Calculations on the gas-phase protolysis RhCl3 + HBr → RhBrCl2 + HCl with ωB97M-V//ωB97X-D3(BJ) (remark: this method missed its lab check on transition metals' reaction enthalpies; a ground state's spin is unsure) yield a reaction enthalpy at 298 K of -24.0 kJ/mol, a Gibbs energy of reaction at 100 °C and 1 bar of -26.3 kJ/mol, a Gibbs energy of reaction at 200 °C and 1 bar of -26.9 kJ/mol, a Gibbs energy of reaction at 300 °C and 1 bar of -27.4 kJ/mol and a Gibbs energy of reaction at 400 °C and 1 bar of -27.9 kJ/mol.
Calculations on a free-standing Hf0.5Zr0.5O2 slab (parent phase: monoclinic P21/c, orientation: (-111), cation layers: 6) (Hf and Zr in alternate planes, with 2 H2O taken up on each face, doped with 2 Gd for Hf and 1 O vacancy per 44 Å² cell, dopants in the second cation layer at the face with the higher vacuum level before doping) with one-shot HSE06 on r²SCAN+rVV10 orbitals and geometries (remark: not checked against measurements) yield a solution energy (taking up bixbyite Gd2O3 and giving off monoclinic HfO2) of 0.476 eV per Gd.
With r²SCAN + T-matrix and Boltzmann transport, we obtain for Co at a substitutional site in Ge (uncharged, spin moment 1 μ_B per defect, 1e20 defects per cm³) (remark: this method missed its lab check; leaves out scattering by the defect's spin or reorientation) a lattice thermal conductivity at 300 K (free paths limited by boundaries to 20 nm) of 6.59 W/(m K), a lattice thermal conductivity at 300 K (free paths limited by boundaries to 100 nm) of 12.4 W/(m K) and a lattice thermal conductivity at 300 K (free paths limited by boundaries to 1000 nm) of 20.1 W/(m K).
Calculations on Al on Sn's site next to Ta on Sn's site in rutile SnO2 (P42/mnm) (charge +1, spin 1/2, about Cs symmetry, nucleus: Sn with 6 O at 2.01 to 2.21 Å, 2.21 Å from the atom with the most spin) with DD-PBE0 on HSE06 geometries (remark: the isotropic part lacks core polarization) yield an isotropic ¹¹⁹Sn hyperfine coupling a of 94.1 MHz and an axial ¹¹⁹Sn hyperfine coupling b (A∥ = a + 2b) of 4.69 MHz.
With r²SCAN+rVV10, we obtain for Si(111)-(2×2) with adatoms and rest atoms and 3.9 HF nm⁻² adsorbed on the initially clean surface (surface unit cell of 1.53 nm²) (remark: a rebuilt layer, which a real surface needn't reach) a mean Bader charge before the modification (surface Si bonded to 1 H of the added atoms) of 0.11 e, a mean Bader charge after the modification (surface Si bonded to 1 H of the added atoms) of 0.72 e, a mean length of the intact back bonds to Si before the modification (surface Si bonded to 1 H of the added atoms) of 2.376 Å and a mean length of the intact back bonds to Si after the modification (surface Si bonded to 1 H of the added atoms) of 2.353 Å.
With DFT (r2SCAN), we obtain for a Zn atom (neighbours O at 1.95, 1.97 and 1.98 Å; H at 1.66 Å; nearest metal Zn at 2.92 Å; 1.66 Å from the defect) at an O vacancy with one H 2.6 Å away (charge +1; as H on metal; the missing O was bonded to 1 In and 3 Zn; the metals nearest to the vacant site are Zn at 2.4 Å, Zn at 2.6 Å, Zn at 2.7 Å, In at 2.9 Å and Zn at 3.1 Å) in amorphous In-Zn oxide (In:Zn = 1:5) (remark: such values missed their lab check; a learned potential made the glass; includes a lasting rearrangement of the glass) a quadrupole coupling C_Q of ⁶⁷Zn of 13.2 MHz and a field-gradient asymmetry η of 0.81.
Calculations on a Ta interstitial in cubic Sc2O3 with DFT (r2SCAN) yield a distance from the Ta atom to its nearest neighbour, O (charge -1) of 2.21 Å.
With r²SCAN on r²SCAN+rVV10 geometries, we obtain for a C atom (bonded to 2 H, N and C; one of 4 alike) of intact adsorbed Hf(NEtMe)4 on OH-terminated m-ZrO2(-111) (4.5 bridging OH nm⁻²) (areal coverage of 0.75 per square nanometer) (remark: at best metastable, as a reacted form is lower; a bond of the surface opens) a Bader charge of C (ground state) of 0.34 e, a Bader charge of C (with the core hole, counting its charge) of -0.77 e, an adsorbate's gain of Bader electrons with the core hole (which overstates the charge transfer) of 0.16 and a range of the initial-state C 1s shifts over the like atoms (highest less lowest) of 0.45 eV.
Calculations on W substituting for Si at the (131) twin boundary in C54 TiSi2 (substituting on the most open Si site, one solute atom per 0.73 nm², with a the shortest axis and c the longest) with DFT (r2SCAN) (remark: not checked against measurements) yield a segregation energy from a substitutional site in bulk TiSi2 (negative if bound) of -0.60 eV.
Calculations on Al(Me-amd)(CH3)2 adsorption on the Al/Ir-terminated (110) surface of IrAl (Me-amd: N,N'-dimethylacetamidinate) with detailed balance with unit sticking on r²SCAN+rVV10//rev-vdW-DF2 (remark: the same calculation in rev-vdW-DF2 missed its lab check on binding energies) yield a log10 of the desorption rate constant in s⁻¹ (200 °C) of -1.8 and a log10 of the desorption rate constant in s⁻¹ (300 °C) of 2.1.
With rev-vdW-DF2, we obtain for the CH3C(O)CHC(CH2)O* → CH3C(O)CHCCH2* + O* elementary reaction on Si-terminated IrSi ((011) facet, axes b < a < c) with an Si precoverage of 15.3 per nm² (1.57 nm² surface supercell) (remark: this method missed its lab check on clean surfaces' barriers; the barrier may be too high, as the path starts above the reactants' lowest state; the surface itself rearranges; the layer is metastable) an energy of the transition state less that on the clean surface, both relative to the gas of -0.33 eV.
Calculations on the reaction Nb-O + CH3OH → Nb-OCH3 + H-O of one molecule with one Nb-O bond in amorphous Nb2O5 (at one 1.83 Å bond picked as typical, with the attacked Nb bonded to 5 O, and the leaving O to 2 Nb at an angle of 136° to the bond) with r²SCAN+rVV10 (remark: this method missed its lab check on reaction energies; a learned potential made the glass; other bonds change too; the search is unsure in glasses with a metal; the attacked bond doesn't fully break; includes a lasting rearrangement of the glass; the search may have missed a lower form) yield a free energy of reaction (each gas at 1 bar, 25 °C) of 0.44 eV, a free energy of reaction (each gas at 1 bar, 400 °C) of 1.17 eV and a free energy of reaction (each gas at 1 bar, 900 °C) of 2.10 eV.
Calculations on C on O's site next to La on Al's site in alpha-Al2O3 (R-3c) (charge +1, spin 1/2, about C1 symmetry, nucleus: O with 1 C at 1.45 Å and 2 Al at 1.86 to 1.98 Å, 1.45 Å from the atom with the most spin) with hybrid DFT (HSE06) (remark: this charge is never the stable one) yield an isotropic ¹⁷O hyperfine coupling a of -7.75 MHz, an axial ¹⁷O hyperfine coupling b (A∥ = a + 2b) of -11.9 MHz, a quadrupole coupling eQVzz/h of ¹⁷O of -8.53 MHz, a field-gradient asymmetry η of 0.81, a net spin on the atom (in its Voronoi cell) of 0.063 electrons and a net s spin on the atom (in its PAW sphere) of 0.001 electrons.
Calculations on the gas-phase ligand-exchange TS for IrCl(CO)3 + Al(C2H5)3 → Ir(C2H5)(CO)3 + Al(C2H5)2Cl (along the singlet reaction coordinate) with ωB97X-D3(BJ) yield a magnitude of the imaginary frequency of 41 cm-1 and a total Hirshfeld charge on the first reactant's atoms of 0.12 e.
With optB88-vdW//rev-vdW-DF2, we obtain for surface-bound CN on the mixed Al/Ru-terminated (110) plane of RuAl (1.01 nm² surface supercell) (remark: not checked against measurements) a mean formation energy per adsorbate (1.0 per nm², against CH4(g), NH3(g) and H2(g)) of 1.71 eV, a mean formation energy per adsorbate (3.0 per nm², against CH4(g), NH3(g) and H2(g)) of 1.74 eV, a mean formation energy per adsorbate (3.9 per nm², against CH4(g), NH3(g) and H2(g)) of 1.73 eV, a mean formation energy per adsorbate (5.9 per nm², against CH4(g), NH3(g) and H2(g)) of 1.82 eV, a mean formation energy per adsorbate (7.9 per nm², against CH4(g), NH3(g) and H2(g)) of 1.89 eV and a mean formation energy per adsorbate (9.9 per nm², against CH4(g), NH3(g) and H2(g)) of 2.29 eV.
Calculations on the uncharged aqueous species [Sr(C5H7O2)(OH)(H2O)5] (distorted dodecahedral, singlet, ligand bound by 2 carbonyl O; ligand, in any protonation state: acetylacetonate) with ωB97M-V/SMD//B3LYP-D4 with no outer waters yield a HOMO energy of -8.415 eV, a LUMO energy (may be a diffuse state) of 0.437 eV, a continuum solvation energy of -176.7 kJ/mol and a dipole moment of 12.33 D.